Computed values

A neutral Cu interstitial in TlGeSbBr6 in P312 (27-atom cell) was studied in LC-ωPBE, where its computed widest DOS gap near the Fermi level E_F equals 3.314 eV, its net μ_spin per cell equals 1 μB and its maximum atom-resolved spin moment equals 0.149 μB.